Task: estimate the PBEsol result for NbSi [#65].
Answer: volume 15 Å3/atom

Q: What does GFN1-xTB (tight binding) give for NiCu7 [Fm-3m] (+2% biaxial strain in the (001) plane)?
A: The volume is 14 Å3/atom.

Task: estimate the SevenNet-0 (machine-learned potential) result for cobalt monogermanide (CoGe) [#221].
Answer: volume 12 Å3/atom

Q: What does PBE+U give for GeMn3O5 [#113]?
A: The volume is 13 Å3/atom.